LDA run on Sc-alloyed GaN in the layered hexagonal phase (layers held flat, 50% Sc on cation sites, ordered in full columns along c), fully relaxed Ga24Sc24N48 supercell finished: lattice constant a = 3.488 Å, lattice constant c = 4.451 Å
r2SCAN+rVV10 run on sphalerite-structure Al0.75Sc0.25N:Ga (16.7 at.% of cations), zero pressure, one Al28Sc12Ga8N48 SQS finished: lattice constant a = 4.510 Å
r2SCAN+rVV10 run on h-BN-like Al0.83Sc0.17N with 16.7% Lu substitution on the cation sublattice, layers constrained to be planar, zero pressure, one Al32Sc8Lu8N48 SQS (remark: not checked against measurements) finished: lattice constant a = 3.455 Å, lattice constant c = 4.368 Å
r2SCAN+rVV10 run on layered hexagonal AlN alloyed with Ca and Ta (25% and 12.5% of the cation sublattice, respectively), flat layers imposed, zero pressure, one Al30Ca12Ta6N48 SQS (remark: not checked against measurements) finished: lattice constant a = 3.540 Å, lattice constant c = 4.338 Å